VHfO₄ in #113, m/n superlattice, m = 2, n = 2 by r2SCAN meta-GGA => mean density of states in a window of roughly ±0.4 eV centred on E_F 0.344 states/eV per atom, spin polarisation near the Fermi level 100 %, maximum local spin moment 1.084 μB
bcc Cr by DFT (PBE) => mean density of states in a window of roughly ±0.4 eV centred on E_F 0.734 states/eV per atom, direction-averaged Drude plasma frequency 7.321 eV, bulk resistivity × MFP, directional mean 5.763 10⁻¹⁶ Ω m²
Sn₂Ni₃Sb₂ in #8 by DFT (PBEsol) => mean density of states in a window of roughly ±0.4 eV centred on E_F 0.426 states/eV per atom
Mo₃Nb in #123 by r2SCAN meta-GGA => mean density of states in a window of roughly ±0.4 eV centred on E_F 0.517 states/eV per atom